Simulation summary

* Hf2MoHg [P4/mmm]: r²SCAN formation energy -0.18 eV atom⁻¹
* Cs<sub>2</sub>Pd<sub>2</sub>Au [R-3m]: r²SCAN+rVV10 formation energy -0.14 eV atom⁻¹
* calcite-type FeBO<sub>3</sub> [R-3c]: r²SCAN+U+rVV10 formation energy -2.20 eV atom⁻¹
* CaRu<sub>4</sub>B<sub>4</sub> [I4<sub>1</sub>/acd]: r²SCAN formation energy -0.39 eV atom⁻¹
* Co<sub>3</sub>SnB [Pm-3m]: r²SCAN formation energy 0.02 eV atom⁻¹
* Ni<sub>7</sub>GeC<sub>32</sub>O<sub>32</sub> [R3], without spin polarization: r²SCAN+rVV10 formation energy -0.57 eV atom⁻¹
* TiNi<sub>6</sub>Ge [Fm-3m]: r²SCAN formation energy -0.31 eV atom⁻¹
* CdHf<sub>2</sub>N<sub>3</sub> [Pnma]: r²SCAN formation energy -1.18 eV atom⁻¹
* orthorhombic LaScO<sub>3</sub>: r²SCAN formation energy -3.83 eV atom⁻¹
* CoCu [R-3m]: r²SCAN formation energy 0.07 eV atom⁻¹
* Mg<sub>2</sub>Co<sub>3</sub>O<sub>8</sub> [R-3m]: r²SCAN formation energy -1.69 eV atom⁻¹
* FeAg24Sn7 [Imm2]: r²SCAN formation energy 0.06 eV atom⁻¹